free-standing (100) slab of polar orthorhombic (Pca21) Hf0.5Zr0.5O2 with 6 cation layers, peroxo species formed by adding 1 O to each surface of a 26 Å² cell, c-axis polarization, Hf and Zr occupying alternate cation planes | r2SCAN+rVV10 (remark: not checked against measurements) | surface energy (mean of both faces, relative to the crystal and free O2 at 0 K): 1.84 J/m2 | E_rel w.r.t. monoclinic P21/c bulk and O2(g) at 0 K: 526.8 meV per cation | ΔE_bulk of the parent phase relative to the m-phase (P21/c): 38.7 meV per cation | ΔE_rxn for bare film + O2 → surface peroxide, per O added (negative if exothermic): -0.054 eV | vacuum level on the side the polarization points toward minus that on the opposite side: -0.18 eV | Δ(E_vac − E_VBM) relative to the bare film (bulk VBM, mean of the two faces): -0.14 eV